DFT results

Task: estimate the HSE06 result for Ti on Hf's site next to Y on Hf's site in HfSiO4 [I41/amd] (charge 0, spin 1/2, about C1 symmetry, nucleus: Y with 8 O at 2.20 to 2.43 Å, part of the defect, 2.33 Å from the atom with the most spin) (remark: the isotropic part lacks core polarization).
Answer: ⁸⁹Y principal hyperfine coupling constant (smallest in magnitude) 0.28 MHz, ⁸⁹Y hyperfine A-tensor eigenvalue of second-largest magnitude 1.72 MHz and ⁸⁹Y HFC principal value (largest in magnitude) 1.79 MHz

Task: estimate the r²SCAN+rVV10 result for one Ne atom in a-ZrSiO4 (most favorable site in one cell, center to nearest glass atom 2.55 Å before insertion, shortest contact after insertion 2.64 Å for Ne–O, no thermal motion) (remark: a learned potential made the glass).
Answer: net atomic charge on Ne (Bader) -0.03 e, greatest distance moved by any atom of the glass 0.11 angstrom and glass strain energy 0.01 eV

Task: estimate the LAK on r²SCAN geometries result for an In atom (bonded to 4 O and 1 H; to 6 O without the defect; 1.77 Å from the defect) at an O vacancy holding one H (charge -1; as H on metal; the missing O was bonded to 1 In, 1 Ga and 2 Zn; nearest metals Zn at 1.3 Å, Ga at 1.9 Å, Zn at 1.9 Å, In at 2.6 Å and Ga at 3.2 Å) in amorphous InGaZnO4 (cooled at 3 K/ps) (remark: such values missed their lab check, which had only other elements; a learned potential made the glass; it may ionize in a larger cell; metals trap two of the electrons, and in HSE06 such forms are almost never as stable as charge +1).
Answer: quadrupole coupling constant C_Q of ¹¹⁵In -392 MHz

Task: estimate the PBEsol on r²SCAN geometries result for an additional iridium atom in the amorphous La2Si2O7 matrix (+3 charge state, Fermi level at the middle of the gap, averaged over supercells using the most stable site in each) (remark: not checked against measurements; a learned potential made the glass).
Answer: solution energy with bulk iridium as the reference state 4.65 eV and solution energy with a gas-phase Ir atom as reference -3.73 eV